First-principles data

## LiCu₄B₁₀C₁₀N₁₀I₅ in P1, gap: HSE06, wavelength: 589, thickness: 500
r2SCAN with spin-orbit coupling, by independent particles and with the shift to HSE06's gap, where absorption reaches 1 per μm results
photon energy at α = 1 × 10⁴ cm⁻¹ including spin-orbit coupling (SOC): 0.80 eV

## Ti₆MnFe₁₄Si₇ in R3
r2SCAN meta-GGA results
remark: the magnetic order is undecided
magnetic moment: 0.11 Bohr magnetons per atom

## KBaBiUO₇ in P2₁/m
r2SCAN meta-GGA results
phonon thermal conductivity κph in the direction where it is highest, from the Boltzmann equation with r2SCAN at 300 K: 1.58 W/m-K

## Zr4N3 in Pm-3m
r2SCAN meta-GGA results
remark: the magnetic order is undecided
magnetic moment: 0.11 Bohr magnetons per atom